Within r²SCAN+rVV10, the reaction O-H* + HfCl4 → O-HfCl3* + HCl at a full inhibitor layer of 3-hexyne (bound by hexyne + H* → C6H11*; 2.5 per nm²) on amorphous HfO2 film surface with an areal OH density of 6.7/nm² (1.19 nm² surface unit cell) (remark: includes a rearrangement of the surface; one patch of a glass that a learned potential made) is found to have a partial charge of the reacting Hf atom at the transition state from Bader analysis of 2.51 e and a partial charge of the reacting Cl atom at the transition state from Bader analysis of -0.33 e.